Simulation summary

Formula & Case & Theory & Remark & Result \\
\hline
Ga-Zn-O in the amorphous phase (Ga:Zn at. ratio 1:5) & O atom (bonded to 1 Ga and 2 Zn; 2.34 Å from the defect) at an O vacancy holding two H (charge +2; as one H on metal and a hydroxyl; the missing O was bonded to 2 Ga and 1 Zn; nearest metals Ga at 1.4 Å, Zn at 1.9 Å, Ga at 2.3 Å, Zn at 3.6 Å and Zn at 3.6 Å) & DFT (r2SCAN) & such values missed their lab check; a learned potential made the glass; includes a lasting rearrangement of the glass & oxygen-17 quadrupolar coupling C_Q -4.11 MHz; η (EFG) 0.61 \\
t-phase HfO₂ (P42/nmc) with 3.12% Ba (cation-site basis) and 1.56% compensating O vacancies (O-site basis) & clamped to the polar phase's (001) plane at -1% biaxial strain, in its own lowest orientation, one quasi-random Hf31BaO63 cell & r2SCAN+rVV10 & this method missed its lab check; the tetragonal cell is distorted, and is tetragonal only on average & energy difference from the polar Pca2_1 film, E − E_film(Pca2_1) 70.5 meV per formula unit \\
SiH₄ on Ni-terminated δ-Ni₂Si(100), axes b < a < c & - & detailed balance with unit sticking on r2SCAN+rVV10//rev-vdW-DF2 & the same calculation in rev-vdW-DF2 missed its lab check on binding energies & log10 of the thermal desorption rate constant k_des in s⁻¹ at 200 °C -5.3; log10 of the thermal desorption rate constant k_des in s⁻¹ at 300 °C -1.7; log10 of the thermal desorption rate constant k_des in s⁻¹ at 400 °C 0.8 \\
bare Cu(111) surface & ordered monolayer of the phosphonic acid C12H24F3O3P (R-PO(OH)2 → RPO3H* + ½ H2, R = 12,12,12-trifluorododecyl), 3.64 molecules per nm², 1 per cell & rev-vdW-DF2 & this kind of calculation missed its lab check; such changes were mostly too negative & work function shift relative to the uncoated surface 0.30 eV \\